Relaxed structures from a DFT study of Ta on Si's site at the C core of the basal 30° Shockley partial in SiC (P63mc)

They can include metastable forms and reference structures, such as a clean host or a free molecule. Learned potentials proposed many of the starting structures, and made any amorphous part.

The defect in the dipole's cell (C448Si447Ta, net moment 1 μB), relaxed in r2SCAN:
896
Lattice="19.1785 -20.1684 -0.681 18.2296 20.1684 0.7312 0 0 12.3107" pbc="T T T"
Si 20.818 -2.199 0.129
C 15.399 -0.329 0.077
C 17.267 -17.957 0.195
Si 20.832 -17.333 0.201
C 20.897 -5.353 0.24
Si 19.106 -4.729 0.225
C 19.053 -2.834 0.153
C 24.432 -2.8 0.184
Si 15.492 -2.218 0.182
Si 26.208 -2.137 0.196
C 15.551 -15.435 0.286
C 20.886 -15.442 0.254
Si 19.112 -14.809 0.262
C 19.141 -12.913 0.292
C 24.499 -12.921 0.32
Si 15.585 -12.289 0.324
Si 20.925 -12.289 0.294
C 15.593 -10.405 0.323
C 20.932 -10.398 0.304
Si 17.369 -9.772 0.301
Si 22.714 -9.761 0.326
C 12.033 -7.893 0.35
C 17.363 -7.879 0.282
C 22.706 -7.86 0.318
Si 15.583 -7.261 0.294
Si 20.919 -7.244 0.283
C 15.563 -5.375 0.264
Si 13.782 -4.756 0.3
Si 24.473 -4.696 0.278
C 13.742 -2.861 0.26
Si 10.262 -2.306 0.306
C 13.806 -12.904 0.363
C 10.257 -10.392 0.424
C 26.288 -10.4 0.389
Si 12.037 -9.775 0.372
Si 10.252 -7.286 0.41
Si 26.285 -7.21 0.394
C 10.249 -5.412 0.41
C 26.28 -5.299 0.36
Si 28.071 -9.765 0.456
C 28.067 -7.853 0.48
Si 8.481 -4.778 0.493
Si 29.894 -4.698 0.545
C 8.481 -2.881 0.534
C 31.672 -5.35 0.599
C 29.939 -2.801 0.605
C 3.215 -2.847 0.668
Si 4.994 -2.228 0.651
Si 31.752 -2.191 0.692
Ta 8.702 0.238 0.672
C 5.067 -0.332 0.753
C 31.878 -0.297 0.839
Si 3.318 0.31 0.78
Si 35.417 0.321 0.841
Si 30.141 0.344 0.911
C 3.423 2.202 0.882
C 30.201 2.242 1.026
Si 7.044 2.805 0.963
Si 33.738 2.845 0.963
C 7.084 4.701 1.01
Si 5.299 5.346 0.974
Si 7.111 7.865 1.048
C 8.884 2.254 1.074
Si 28.48 2.971 1.142
Si 10.703 5.31 1.141
Si 32.017 5.374 1.069
C 10.692 7.22 1.133
C 28.49 4.827 1.162
Si 26.71 5.42 1.239
C 26.709 7.297 1.23
Si 12.475 7.858 1.212
Si 28.488 7.903 1.17
C 12.466 9.757 1.22
Si 24.927 10.398 1.225
C 24.928 12.279 1.219
C 24.999 2.252 1.314
C 12.5 4.689 1.266
C 23.183 4.752 1.321
Si 16.079 5.351 1.33
Si 21.405 5.372 1.342
C 16.053 7.247 1.286
C 21.385 7.264 1.309
Si 17.829 7.876 1.306
Si 23.154 7.896 1.283
C 17.818 9.765 1.294
C 23.15 9.775 1.265
Si 14.25 10.392 1.265
Si 19.597 10.398 1.292
C 14.253 12.292 1.284
C 19.603 12.291 1.3
Si 12.472 12.924 1.251
Si 17.827 12.915 1.309
Si 23.157 12.904 1.268
C 17.851 14.804 1.341
C 23.17 14.785 1.3
Si 16.079 15.438 1.341
Si 21.407 15.428 1.338
Si 25.074 0.352 1.436
C 14.345 2.192 1.421
C 19.708 2.216 1.426
Si 12.531 2.791 1.359
Si 17.921 2.837 1.425
Si 23.224 2.864 1.37
C 17.867 4.726 1.358
C 16.129 17.334 1.402
Si 17.919 17.963 1.42
C 23.343 -0.297 1.524
Si 19.809 0.32 1.531
C 17.998 19.859 1.499
C 18.061 -0.321 1.569
Si 14.45 0.299 1.587
C 19.928 -17.959 1.725
Si 18.164 -17.328 1.742
C 16.394 -2.846 1.722
C 21.731 -2.823 1.691
Si 18.151 -2.21 1.679
Si 23.501 -2.181 1.687
C 12.654 -0.349 1.672
C 18.214 -15.439 1.796
Si 16.445 -14.805 1.825
Si 21.788 -14.812 1.803
C 21.817 -12.914 1.832
Si 18.251 -12.29 1.835
C 18.26 -10.402 1.839
Si 20.039 -9.767 1.839
C 14.695 -7.882 1.842
C 20.031 -7.872 1.824
Si 18.248 -7.253 1.813
C 18.226 -5.365 1.775
C 23.582 -5.334 1.819
Si 16.442 -4.739 1.785
Si 21.782 -4.718 1.773
C 27.206 -2.721 1.816
Si 12.828 -2.232 1.791
C 16.471 -12.913 1.854
Si 12.924 -12.276 1.912
Si 23.605 -12.29 1.856
C 12.928 -10.399 1.903
C 23.609 -10.394 1.872
Si 14.703 -9.772 1.864
Si 25.393 -9.758 1.918
C 25.388 -7.846 1.923
Si 12.914 -7.267 1.876
Si 23.597 -7.229 1.862
C 12.896 -5.381 1.856
Si 11.116 -4.757 1.93
Si 27.191 -4.654 1.905
C 11.069 -2.831 1.929
Si 9.364 -9.776 1.971
C 9.362 -7.899 1.955
Si 7.589 -7.276 2.017
Si 28.965 -7.222 2.037
C 7.597 -5.398 2.04
C 28.975 -5.317 2.053
Si 5.832 -4.757 2.105
Si 7.641 -2.274 2.147
Si 29.051 -2.159 2.145
Si 32.58 -4.722 2.162
C 5.86 -2.866 2.168
C 32.63 -2.825 2.23
Si 2.343 -2.21 2.219
Si 34.429 -2.201 2.269
C 2.413 -0.314 2.299
Si 0.661 0.319 2.32
Si 5.969 0.294 2.313
Si 27.635 0.55 2.347
C 7.703 -0.409 2.353
C 34.518 -0.306 2.368
Si 32.76 0.329 2.404
Si 4.335 2.827 2.442
C 29.273 -0.293 2.456
C 6.114 2.184 2.464
C 32.844 2.219 2.497
C 4.389 4.719 2.496
Si 31.091 2.861 2.567
C 31.125 4.75 2.614
Si 8.003 5.322 2.576
C 8.008 7.23 2.594
C 27.62 2.369 2.705
Si 9.804 2.78 2.676
C 9.803 4.683 2.661
Si 29.37 5.418 2.693
C 29.377 7.295 2.701
Si 9.794 7.856 2.663
C 9.788 9.76 2.686
Si 25.852 2.917 2.824
C 25.828 4.79 2.797
Si 13.398 5.333 2.807
Si 24.055 5.396 2.844
C 13.377 7.235 2.767
C 24.044 7.281 2.82
Si 15.156 7.868 2.814
Si 20.494 7.884 2.846
Si 25.818 7.902 2.775
C 15.145 9.761 2.809
C 20.486 9.769 2.83
C 25.816 9.776 2.756
Si 11.571 10.396 2.75
Si 16.926 10.395 2.83
Si 22.262 10.4 2.809
C 11.57 12.303 2.775
C 16.931 12.291 2.844
C 22.266 12.288 2.81
Si 15.153 12.916 2.833
Si 20.494 12.913 2.839
C 11.615 2.15 2.907
C 22.358 2.23 2.928
Si 15.243 2.825 2.949
C 15.193 4.715 2.87
C 20.529 4.736 2.892
Si 18.747 5.361 2.89
C 18.722 7.255 2.851
C 15.177 14.808 2.864
C 20.514 14.8 2.871
Si 18.747 15.435 2.89
C 18.791 17.329 2.948
C 26.054 -0.247 2.989
Si 22.447 0.335 3.044
C 17.041 2.206 2.973
Si 20.579 2.847 2.95
C 15.402 -0.334 3.119
C 20.701 -0.312 3.089
Si 17.15 0.31 3.081
C 19.052 -2.834 3.232
Si 15.492 -2.222 3.247
Si 20.816 -2.199 3.209
C 17.267 -17.956 3.272
Si 20.83 -17.33 3.278
C 20.884 -15.44 3.332
Si 19.111 -14.808 3.34
C 15.564 -5.376 3.338
C 20.896 -5.354 3.319
Si 19.105 -4.729 3.303
C 13.743 -2.866 3.317
C 24.448 -2.787 3.26
Si 26.236 -2.117 3.28
Si 11.775 0.259 3.275
C 15.552 -15.434 3.363
C 13.806 -12.904 3.44
C 19.14 -12.913 3.37
C 24.499 -12.92 3.397
Si 15.585 -12.288 3.4
Si 20.924 -12.288 3.372
C 15.593 -10.404 3.397
C 20.932 -10.397 3.381
Si 12.037 -9.776 3.447
Si 17.369 -9.772 3.378
Si 22.713 -9.762 3.404
C 12.034 -7.895 3.427
C 17.363 -7.88 3.358
C 22.706 -7.862 3.397
Si 15.583 -7.261 3.371
Si 20.918 -7.244 3.361
C 26.282 -5.298 3.436
Si 13.784 -4.758 3.373
Si 24.479 -4.689 3.355
C 10.257 -10.391 3.501
C 26.288 -10.4 3.467
Si 28.071 -9.765 3.534
Si 10.254 -7.289 3.478
Si 26.285 -7.21 3.471
C 10.25 -5.419 3.48
C 28.067 -7.853 3.558
Si 8.479 -4.797 3.583
Si 29.893 -4.699 3.628
Si 10.226 -2.312 3.578
C 31.672 -5.349 3.677
C 8.477 -2.928 3.651
C 3.212 -2.846 3.743
C 29.935 -2.803 3.695
Si 4.987 -2.221 3.727
Si 31.747 -2.187 3.776
C 5.045 -0.325 3.822
C 31.858 -0.293 3.935
Si 3.305 0.315 3.851
Si 8.575 0.268 3.894
Si 35.419 0.321 3.918
Si 30.101 0.352 4.006
C 3.419 2.205 3.959
Si 7.033 2.81 4.042
Si 33.738 2.846 4.04
C 8.812 2.149 4.115
C 30.204 2.24 4.11
C 7.081 4.701 4.088
Si 5.297 5.347 4.052
Si 32.018 5.374 4.146
Si 7.111 7.865 4.127
C 10.207 -0.505 4.155
Si 28.474 2.927 4.228
C 28.486 4.802 4.244
Si 10.708 5.318 4.22
C 10.695 7.226 4.215
Si 28.487 7.905 4.248
C 12.507 4.695 4.339
Si 26.712 5.414 4.317
C 26.71 7.294 4.307
Si 12.477 7.86 4.291
C 12.467 9.759 4.298
C 23.15 9.775 4.342
Si 14.25 10.393 4.342
Si 24.927 10.399 4.301
C 24.928 12.281 4.295
Si 12.472 12.925 4.329
Si 23.157 12.906 4.344
C 24.999 2.261 4.388
Si 12.546 2.801 4.432
Si 23.225 2.866 4.445
C 17.866 4.725 4.436
C 23.183 4.753 4.398
Si 16.078 5.349 4.407
Si 21.406 5.373 4.419
C 16.053 7.246 4.364
C 21.385 7.264 4.386
Si 17.829 7.876 4.383
Si 23.154 7.896 4.36
C 17.818 9.765 4.371
Si 19.597 10.398 4.37
C 14.253 12.293 4.362
C 19.602 12.291 4.378
Si 17.827 12.915 4.388
C 17.851 14.804 4.419
C 23.171 14.789 4.374
Si 16.08 15.438 4.419
Si 21.406 15.429 4.414
Si 25.113 0.37 4.496
C 14.363 2.193 4.495
C 19.706 2.215 4.504
Si 17.918 2.835 4.503
C 16.13 17.333 4.48
Si 17.919 17.963 4.498
C 18.044 -0.32 4.647
C 23.364 -0.289 4.584
Si 19.799 0.32 4.609
C 17.998 19.859 4.579
C 12.843 -0.365 4.729
Si 14.535 0.297 4.651
C 19.929 -17.959 4.804
Si 18.164 -17.329 4.821
Si 21.785 -4.716 4.849
C 16.386 -2.843 4.799
C 21.735 -2.82 4.766
Si 18.145 -2.209 4.756
Si 23.506 -2.174 4.759
C 18.214 -15.439 4.874
Si 16.445 -14.805 4.903
Si 21.787 -14.81 4.881
C 16.47 -12.912 4.932
C 21.817 -12.913 4.91
Si 18.251 -12.289 4.913
Si 23.605 -12.292 4.935
C 18.259 -10.402 4.917
Si 14.708 -9.778 4.941
Si 20.038 -9.768 4.917
C 14.706 -7.895 4.919
C 20.03 -7.872 4.902
Si 18.247 -7.253 4.891
Si 23.598 -7.229 4.938
C 12.929 -5.42 4.934
C 18.223 -5.364 4.853
C 23.583 -5.334 4.893
Si 16.438 -4.738 4.863
C 27.197 -2.731 4.897
Si 12.873 -2.261 4.864
Si 12.924 -12.275 4.989
C 12.929 -10.398 4.98
C 23.61 -10.395 4.951
Si 9.366 -9.773 5.048
Si 25.394 -9.758 4.996
C 9.364 -7.894 5.032
C 25.388 -7.846 5
Si 12.931 -7.288 4.954
Si 11.155 -4.838 5.005
Si 27.188 -4.657 4.983
C 11.167 -3.008 5
Si 7.587 -7.282 5.097
Si 28.965 -7.224 5.115
C 7.588 -5.41 5.121
C 28.973 -5.32 5.132
Si 5.827 -4.758 5.182
Si 32.582 -4.723 5.239
C 5.841 -2.87 5.245
Si 7.601 -2.251 5.203
Si 29.021 -2.147 5.224
C 32.635 -2.828 5.305
Si 2.346 -2.209 5.299
Si 34.431 -2.201 5.345
C 7.605 -0.356 5.337
C 2.421 -0.313 5.383
C 34.524 -0.306 5.443
Si 0.664 0.318 5.401
Si 5.917 0.303 5.387
C 29.161 -0.262 5.516
Si 32.771 0.331 5.473
C 6.097 2.19 5.541
Si 4.329 2.833 5.521
C 32.847 2.221 5.575
Si 31.095 2.863 5.641
C 4.386 4.722 5.574
Si 8.005 5.314 5.649
Si 9.803 2.745 5.711
C 9.8 4.659 5.719
C 31.126 4.751 5.691
C 8.009 7.225 5.671
Si 9.794 7.855 5.742
C 27.591 2.372 5.778
Si 29.371 5.42 5.762
C 13.377 7.233 5.846
C 29.378 7.296 5.775
C 9.787 9.76 5.764
C 25.816 9.777 5.833
Si 11.57 10.396 5.828
C 10.244 -0.516 5.907
Si 25.837 2.928 5.899
C 25.822 4.797 5.876
Si 13.398 5.33 5.887
Si 24.052 5.4 5.921
C 18.722 7.255 5.928
C 24.042 7.283 5.897
Si 15.156 7.867 5.892
Si 20.495 7.884 5.923
Si 25.818 7.903 5.852
C 15.145 9.76 5.887
C 20.486 9.77 5.907
Si 16.926 10.394 5.908
Si 22.262 10.401 5.886
C 11.569 12.302 5.853
C 16.931 12.291 5.921
C 22.267 12.29 5.887
Si 15.153 12.916 5.911
Si 20.495 12.914 5.917
C 15.178 14.807 5.942
C 20.515 14.801 5.949
C 25.948 -0.285 6.045
C 11.642 2.156 5.959
C 22.362 2.229 6.005
Si 15.242 2.824 6.029
Si 20.581 2.847 6.027
C 15.193 4.714 5.95
C 20.53 4.735 5.969
Si 18.748 5.361 5.967
Si 18.747 15.436 5.968
C 18.792 17.33 6.027
Si 22.459 0.335 6.111
Si 27.589 0.554 6.141
C 17.04 2.206 6.055
C 15.401 -0.331 6.227
C 20.71 -0.311 6.161
Si 11.873 0.263 6.187
Si 17.15 0.311 6.177
C 19.054 -2.834 6.307
C 24.432 -2.8 6.339
Si 15.495 -2.22 6.335
Si 20.819 -2.199 6.284
C 17.267 -17.957 6.351
Si 20.832 -17.332 6.358
C 15.551 -15.435 6.442
C 20.886 -15.442 6.41
Si 19.112 -14.809 6.418
C 19.14 -12.913 6.447
Si 20.925 -12.289 6.45
C 17.363 -7.88 6.437
Si 15.584 -7.262 6.449
Si 20.919 -7.244 6.438
C 15.565 -5.377 6.419
C 20.898 -5.353 6.395
Si 19.106 -4.729 6.379
Si 24.473 -4.696 6.433
C 13.747 -2.866 6.412
Si 26.208 -2.137 6.352
C 13.805 -12.905 6.518
C 24.502 -12.927 6.475
Si 15.585 -12.289 6.479
C 15.593 -10.405 6.478
C 20.932 -10.398 6.459
C 26.288 -10.402 6.545
Si 12.037 -9.777 6.527
Si 17.369 -9.773 6.456
Si 22.714 -9.762 6.482
C 12.034 -7.896 6.505
C 22.706 -7.861 6.474
C 26.28 -5.299 6.515
Si 13.785 -4.759 6.455
Si 10.252 -2.326 6.477
C 10.258 -10.393 6.578
Si 28.07 -9.765 6.612
C 28.066 -7.853 6.636
Si 10.253 -7.291 6.564
Si 26.284 -7.21 6.55
C 10.25 -5.421 6.563
Si 8.48 -4.791 6.645
Si 29.894 -4.698 6.701
C 8.488 -2.913 6.686
C 31.672 -5.35 6.754
C 3.215 -2.846 6.824
C 29.939 -2.801 6.76
Si 4.993 -2.223 6.809
Si 31.752 -2.191 6.847
Si 8.667 0.245 6.766
C 5.061 -0.329 6.916
Si 3.315 0.312 6.942
C 31.878 -0.297 6.994
Si 35.415 0.321 6.997
C 3.422 2.202 7.039
Si 30.141 0.344 7.066
Si 7.051 2.786 7.109
Si 33.737 2.845 7.119
Si 5.304 5.338 7.128
C 8.852 2.114 7.169
C 30.201 2.242 7.181
C 7.091 4.684 7.163
Si 32.016 5.374 7.224
Si 7.112 7.861 7.204
Si 28.479 2.971 7.297
C 28.49 4.827 7.317
Si 10.701 5.298 7.292
C 10.691 7.214 7.29
Si 28.488 7.903 7.325
C 12.502 4.686 7.419
Si 26.71 5.42 7.395
C 16.054 7.247 7.442
C 26.708 7.296 7.385
Si 12.474 7.855 7.368
Si 23.154 7.895 7.439
C 12.465 9.756 7.376
C 17.819 9.765 7.449
C 23.149 9.774 7.42
Si 14.249 10.391 7.42
Si 19.597 10.398 7.448
Si 24.926 10.396 7.38
C 14.253 12.292 7.44
C 24.927 12.276 7.374
Si 12.472 12.924 7.406
Si 23.157 12.906 7.423
C 24.999 2.252 7.47
Si 12.532 2.788 7.509
Si 23.224 2.864 7.526
C 17.868 4.726 7.513
C 23.183 4.752 7.476
Si 16.081 5.351 7.484
Si 21.405 5.372 7.497
C 21.384 7.264 7.464
Si 17.83 7.876 7.461
C 19.602 12.291 7.455
Si 17.827 12.915 7.465
C 17.85 14.804 7.497
C 23.172 14.789 7.454
Si 16.079 15.438 7.496
Si 21.408 15.429 7.493
Si 25.074 0.352 7.591
C 14.348 2.19 7.575
C 19.71 2.216 7.581
Si 17.923 2.837 7.58
C 16.128 17.334 7.558
Si 17.917 17.963 7.576
C 18.064 -0.322 7.722
C 23.343 -0.297 7.679
Si 14.466 0.297 7.74
Si 19.81 0.32 7.685
C 17.994 19.859 7.657
C 21.73 -2.822 7.847
Si 18.153 -2.21 7.833
Si 23.501 -2.181 7.842
C 12.686 -0.357 7.818
C 19.928 -17.959 7.882
Si 18.164 -17.329 7.898
C 18.227 -5.365 7.93
Si 16.443 -4.74 7.94
Si 21.782 -4.718 7.928
C 16.397 -2.847 7.876
Si 12.837 -2.241 7.941
C 18.214 -15.439 7.951
Si 16.445 -14.806 7.98
Si 21.792 -14.816 7.958
C 16.471 -12.913 8.009
C 21.819 -12.917 7.987
Si 18.251 -12.29 7.991
Si 23.607 -12.294 8.011
C 18.26 -10.402 7.994
C 23.61 -10.397 8.028
Si 14.704 -9.774 8.019
Si 20.039 -9.768 7.994
C 14.697 -7.884 7.997
C 20.031 -7.872 7.979
Si 12.916 -7.271 8.031
Si 18.249 -7.253 7.969
Si 23.597 -7.23 8.017
C 12.9 -5.387 8.011
C 23.582 -5.334 7.974
C 27.206 -2.721 7.971
Si 12.924 -12.277 8.067
C 12.929 -10.4 8.058
Si 9.364 -9.779 8.125
Si 25.393 -9.759 8.073
C 9.362 -7.904 8.109
C 25.388 -7.847 8.078
Si 11.121 -4.772 8.082
Si 27.191 -4.654 8.06
C 11.081 -2.856 8.075
Si 7.589 -7.283 8.171
Si 28.965 -7.222 8.192
C 7.596 -5.41 8.192
C 28.975 -5.317 8.208
Si 5.837 -4.755 8.259
Si 32.58 -4.722 8.317
C 5.874 -2.861 8.319
Si 7.664 -2.268 8.266
Si 29.051 -2.159 8.3
C 7.816 -0.374 8.346
C 32.63 -2.825 8.385
Si 2.342 -2.21 8.374
Si 34.428 -2.201 8.424
Si 6.019 0.282 8.441
C 2.41 -0.315 8.455
C 34.516 -0.306 8.524
Si 0.659 0.318 8.476
Si 27.635 0.55 8.503
C 29.273 -0.293 8.611
Si 32.759 0.329 8.56
C 6.127 2.171 8.615
Si 4.344 2.818 8.596
C 32.843 2.219 8.653
Si 31.091 2.861 8.722
C 4.395 4.712 8.651
Si 8.004 5.308 8.726
C 8.009 7.221 8.748
Si 9.792 2.72 8.796
C 9.795 4.642 8.797
C 31.125 4.75 8.77
Si 29.37 5.418 8.849
Si 9.794 7.853 8.816
C 9.787 9.758 8.84
C 27.62 2.369 8.86
C 13.378 7.233 8.921
C 29.377 7.295 8.857
Si 25.818 7.902 8.931
C 25.815 9.775 8.911
Si 11.57 10.394 8.905
C 11.569 12.302 8.931
C 11.62 2.134 9.049
Si 25.852 2.917 8.979
C 15.195 4.715 9.024
C 20.529 4.736 9.048
C 25.828 4.79 8.952
Si 13.399 5.331 8.959
Si 18.747 5.361 9.045
Si 24.055 5.396 8.999
C 18.722 7.255 9.006
C 24.043 7.281 8.975
Si 15.156 7.867 8.969
Si 20.494 7.883 9.001
C 15.145 9.76 8.965
C 20.486 9.769 8.985
Si 16.926 10.394 8.986
Si 22.262 10.4 8.963
C 16.931 12.291 8.999
C 22.266 12.288 8.964
Si 15.152 12.916 8.988
Si 20.494 12.913 8.994
C 15.177 14.808 9.02
C 20.514 14.8 9.026
Si 18.747 15.435 9.045
C 26.054 -0.247 9.144
C 17.044 2.206 9.128
C 22.358 2.229 9.084
Si 15.246 2.825 9.102
Si 20.579 2.847 9.106
C 18.79 17.329 9.103
C 20.701 -0.312 9.244
Si 17.158 0.311 9.236
Si 22.447 0.335 9.199
C 15.416 -0.334 9.272
C 17.267 -17.957 9.428
Si 20.835 -17.334 9.433
C 19.051 -2.834 9.388
C 24.448 -2.787 9.415
Si 15.496 -2.223 9.401
Si 20.816 -2.199 9.365
Si 26.236 -2.117 9.435
Si 11.821 0.246 9.402
C 15.552 -15.434 9.519
C 20.887 -15.443 9.487
Si 19.113 -14.809 9.495
C 19.141 -12.914 9.525
Si 20.925 -12.29 9.527
C 20.932 -10.399 9.537
Si 17.37 -9.773 9.533
C 17.364 -7.88 9.513
Si 15.584 -7.263 9.526
Si 20.918 -7.244 9.517
C 15.566 -5.378 9.494
C 20.896 -5.354 9.474
Si 13.786 -4.761 9.528
Si 19.105 -4.729 9.459
Si 24.479 -4.689 9.51
C 13.749 -2.87 9.471
C 13.806 -12.905 9.595
C 24.501 -12.925 9.553
Si 15.585 -12.289 9.555
C 15.593 -10.405 9.553
C 26.288 -10.402 9.622
Si 12.038 -9.778 9.603
Si 22.714 -9.763 9.559
C 12.036 -7.898 9.582
C 22.705 -7.862 9.552
Si 10.255 -7.296 9.632
Si 26.285 -7.21 9.626
C 10.252 -5.43 9.632
C 26.282 -5.299 9.591
C 10.257 -10.392 9.657
Si 28.071 -9.766 9.688
C 28.067 -7.854 9.713
Si 8.482 -4.807 9.726
Si 10.248 -2.345 9.706
C 31.671 -5.35 9.833
Si 29.893 -4.699 9.783
C 8.488 -2.942 9.779
C 3.214 -2.847 9.894
C 29.935 -2.803 9.85
Si 4.993 -2.227 9.875
Si 31.746 -2.187 9.932
C 5.066 -0.331 9.951
Si 8.617 0.229 9.969
Si 3.319 0.31 9.995
C 31.858 -0.293 10.09
Si 35.418 0.321 10.074
C 3.427 2.2 10.113
C 10.264 -0.534 10.206
Si 30.1 0.352 10.162
Si 7.044 2.793 10.194
Si 33.738 2.846 10.196
C 7.087 4.689 10.243
Si 5.302 5.34 10.206
C 8.825 2.117 10.275
C 30.204 2.24 10.265
Si 32.018 5.374 10.302
Si 7.112 7.862 10.28
Si 28.474 2.927 10.384
C 28.486 4.802 10.399
Si 10.706 5.305 10.36
C 10.693 7.217 10.363
Si 12.476 7.856 10.444
Si 28.487 7.905 10.404
C 24.999 2.261 10.544
C 12.507 4.69 10.489
Si 26.712 5.414 10.473
C 16.053 7.246 10.52
C 21.384 7.264 10.542
C 26.71 7.293 10.463
Si 17.829 7.876 10.539
Si 23.154 7.896 10.516
C 12.466 9.756 10.453
C 17.818 9.765 10.527
C 23.15 9.775 10.497
Si 14.25 10.391 10.497
Si 19.597 10.398 10.526
Si 24.927 10.398 10.458
C 14.253 12.292 10.517
C 19.603 12.291 10.533
C 24.929 12.28 10.452
Si 12.472 12.924 10.484
Si 17.827 12.914 10.543
Si 23.157 12.904 10.498
C 23.171 14.786 10.526
C 14.367 2.194 10.646
Si 12.548 2.796 10.578
Si 23.225 2.865 10.601
C 17.866 4.725 10.592
C 23.183 4.753 10.553
Si 16.078 5.349 10.563
Si 21.405 5.373 10.574
C 17.851 14.804 10.574
Si 16.08 15.438 10.574
Si 21.407 15.428 10.567
C 16.13 17.333 10.635
C 23.364 -0.289 10.74
Si 25.113 0.37 10.652
C 19.707 2.215 10.66
Si 17.919 2.835 10.659
Si 17.919 17.963 10.653
C 17.997 19.858 10.734
C 18.045 -0.32 10.805
Si 14.552 0.3 10.802
Si 19.8 0.32 10.766
C 21.735 -2.82 10.922
Si 18.145 -2.209 10.913
Si 23.506 -2.174 10.915
C 12.868 -0.362 10.871
C 19.931 -17.961 10.958
Si 18.165 -17.33 10.975
C 18.215 -15.44 11.029
Si 21.79 -14.813 11.036
Si 18.247 -7.253 11.047
C 18.223 -5.364 11.009
C 23.583 -5.334 11.048
Si 16.438 -4.738 11.019
Si 21.784 -4.716 11.005
C 16.385 -2.843 10.956
Si 12.876 -2.261 11.015
Si 16.445 -14.806 11.058
C 16.47 -12.913 11.087
C 21.818 -12.915 11.065
Si 12.924 -12.276 11.144
Si 18.251 -12.29 11.068
Si 23.606 -12.292 11.089
C 12.929 -10.398 11.136
C 18.259 -10.402 11.072
C 23.61 -10.395 11.105
Si 14.708 -9.779 11.097
Si 20.038 -9.768 11.072
C 14.708 -7.896 11.075
C 20.03 -7.872 11.057
Si 12.932 -7.29 11.109
Si 23.598 -7.23 11.093
C 12.932 -5.424 11.089
Si 27.188 -4.657 11.138
C 11.173 -3.025 11.145
C 27.197 -2.731 11.052
Si 9.366 -9.773 11.205
Si 25.394 -9.758 11.151
C 9.365 -7.894 11.189
C 25.388 -7.846 11.155
Si 11.157 -4.848 11.157
Si 7.589 -7.279 11.253
Si 28.965 -7.224 11.27
C 7.591 -5.404 11.277
C 28.973 -5.321 11.287
Si 5.822 -4.768 11.336
Si 7.595 -2.295 11.317
Si 32.582 -4.723 11.394
C 5.833 -2.887 11.396
Si 29.021 -2.148 11.379
C 7.59 -0.44 11.358
C 32.635 -2.828 11.46
Si 2.35 -2.211 11.451
Si 34.431 -2.201 11.501
C 2.43 -0.315 11.53
Si 5.931 0.29 11.523
C 34.524 -0.306 11.599
Si 0.669 0.317 11.553
Si 32.771 0.331 11.628
C 29.161 -0.262 11.672
C 6.113 2.18 11.697
C 32.847 2.22 11.73
Si 4.336 2.827 11.676
C 4.39 4.718 11.729
Si 31.095 2.863 11.796
C 31.126 4.751 11.846
Si 8.003 5.316 11.803
C 8.009 7.226 11.826
C 10.306 -0.551 11.864
C 27.591 2.372 11.933
Si 9.824 2.768 11.867
C 9.804 4.671 11.869
Si 29.371 5.42 11.918
C 29.378 7.296 11.931
Si 9.794 7.853 11.893
C 9.788 9.758 11.918
C 25.822 4.797 12.032
Si 13.395 5.328 12.041
C 13.375 7.231 12
Si 15.155 7.866 12.047
Si 25.818 7.903 12.007
C 15.144 9.76 12.042
C 25.816 9.777 11.989
Si 11.57 10.395 11.983
Si 22.262 10.401 12.041
C 11.569 12.302 12.008
C 22.267 12.289 12.042
C 11.652 2.161 12.113
Si 25.837 2.928 12.054
C 15.191 4.714 12.106
C 20.53 4.736 12.125
Si 18.748 5.361 12.123
Si 24.052 5.4 12.077
C 18.722 7.255 12.084
C 24.042 7.283 12.053
Si 20.495 7.884 12.079
C 20.486 9.769 12.063
Si 16.926 10.394 12.063
C 16.931 12.291 12.077
Si 15.153 12.915 12.066
Si 20.495 12.913 12.072
C 15.178 14.807 12.097
C 20.516 14.8 12.104
Si 18.748 15.435 12.122
C 25.948 -0.285 12.201
C 17.039 2.207 12.211
C 22.361 2.229 12.161
Si 15.24 2.824 12.185
Si 20.581 2.847 12.183
C 18.794 17.33 12.181
C 20.709 -0.311 12.318
Si 11.88 0.261 12.32
Si 17.149 0.312 12.336
Si 22.459 0.335 12.267
Si 27.589 0.554 12.297
